{"formula": "Na₂ReNCl₄", "sg": "Imm2, #44", "xc": "HSE06", "calculated least direct gap [eV]": 2.26}
{"formula": "hafnium indium carbide MAX phase", "sg": "P6₃/mmc, #194", "experiment": "resistivity = 19 μΩ cm (300 K)", "xc": "PBEsol", "phonon-limited resistivity at 300 K [μΩ cm]": 12.2}
{"formula": "ScRu₃Si₂", "sg": "P6/mmm, #191", "xc": "r2SCAN+rVV10", "formation energy [eV/atom]": -0.56}
{"formula": "SrMg₂N₂", "sg": "P3̄m1, #164", "xc": "r2SCAN+rVV10", "calculated least direct gap [eV]": 2.43}